Calculations on moissanite-6H (silicon carbide) (uniaxial strain ε = +0.5% along [11-20]) with DFT-PBE yield a ⟨ε_⊥⟩ of -0.072 %.
Calculations on cubic scandium dodecaboride ((110) in-plane biaxial strain of -1.5%) with DFT (LDA) yield a theoretical energy gap of 0.00 eV. As measured, unstrained ScB12 (phase not stated) has a band gap of 0 eV (a metal, no gap).
Calculations on WMo3O12 (Pm) (+5.4% shear, axes [100] and [001]) with rev-vdW-DF2 yield a hole effective mass m_h* harmonically averaged over directions of 1.810 m0, an energy difference ΔE with respect to the unstrained lattice of 4.488 meV atom⁻¹ and a shear stress of 2.075 GPa.
Calculations on Cd3SeTe2 (Imm2) with DFT-PBEsol yield a bulk modulus K of 45 GPa.
Calculations on Cd3Zn5 (Pmm2) (at 6 GPa) with DFT-PBEsol yield a lattice parameter a of 2.818 angstrom, a unit cell dimension b of 8.942 angstrom, a unit-cell parameter c of 4.950 angstrom, a mass per unit volume of 8.841 g cm⁻³, a ⟨d_NN⟩ of 2.719 angstrom and a minimum first-shell coordination distance d_min of Cd of 2.734 angstrom.
With DFT-PBE, we obtain for silicon (I-43m) (uniaxial strain ε = +1.2% along [001]) a mass per unit volume of 2.068 g cm⁻³, a ⟨d_NN⟩ of 2.362 angstrom, a minimum first-shell coordination distance d_min of Si of 2.354 angstrom, a longest Si–neighbour distance in the first coordination sphere of 2.421 angstrom and a ⟨ε_⊥⟩ of -0.281 %. In experiments on unstrained Si (Fd-3m), the density is 2.33 g/cm³ (bulk).
With DFT-PBEsol, we obtain for zinc-blende germanium carbide ((001) in-plane biaxial strain of -2%) a lowest zone-center optical phonon frequency (negative if imaginary) of 677.5 cm⁻¹, a one-third of the trace of the high-frequency dielectric tensor of 7.803, a directionally averaged long-wavelength refractive index of 2.793 and an optical anisotropy Δn (n_e − n_o) of 0.053.
Calculations on Sn6SSe3Te2 (Cm) (on the lattice of Ge6SSe3Te2) with MACE-MPA-0 (machine-learned potential) yield a G_H of 20.95 GPa, an E_VRH of 58.02 GPa, a Poisson's ratio (Hill) of 0.385, a longitudinal wave velocity of the polycrystalline aggregate of 4.028 km s⁻¹, a polycrystalline transverse sound velocity of 1.743 km s⁻¹ and a Debye temperature (elastic) of 201.0 K.